Calculated properties

## Al2TaW in No. 65
SevenNet-0 (machine-learned potential) results
remark: doubtful: it relaxed to a cell whose proportions differ from the given one's by over 8%
bulk modulus: 194 GPa

## HfAg5 in P4/mmm, +2% biaxial strain in the (001) plane, other dimensions held
GGA-PBEsol results
density of states within about 0.2 eV of the Fermi level: 0.556 states/eV per atom
energy relative to the unstrained cell: 10.11 meV/atom
mean in-plane stress, positive in tension: 4.338 GPa

## PdRbKO2 in No. 12
M08-HX results
calculated band gap: 6.53 eV

## In2CdGeO6 in No. 148
r²SCAN results
electron effective mass: 0.20 m_e

## TiIrPtCo in Pmmm
PET-OMat-S (machine-learned potential) results
remark: without LO-TO splitting
highest zone-center phonon: 239 cm-1

## Zn3Be2Se5 in No. 160
PET-MAD-S 1.6 (machine-learned potential) results
volume: 20.5 Å³/atom

## Al2Au2SeS3 in No. 5, on the lattice of Ag2Al2SeS3
GGA-PBEsol results
calculated band gap: 1.60 eV

## baddeleyite-type NbNO
r2SCAN+D3(BJ)-ATM results
remark: doubtful: it includes the strain energy of another functional's geometry
formation energy: -2.02 eV/atom